Computed values

[r2SCAN+SOC] NiSi₆₄ in No. 215 (remark: The undoped crystal's own electrons and holes change the coefficient by 10 μV/K or more up to 10¹⁸ per cm³ at 600 K and up to 10¹⁹ at 900 K, and the second set's often at heavier doping and lower temperature too. Those values, of which some even have their sign reversed, hang on the gap, and on giving electrons and holes the same relaxation time. HSE06 gives these bands a gap of 0.98 eV): carrier concentration n = p in the undoped material at room temperature = 5.3e+14 per cm³, carrier concentration n = p in the undoped material at 600 K = 3.8e+17 per cm³, carrier concentration n = p in the undoped material at 900 K = 4.7e+18 per cm³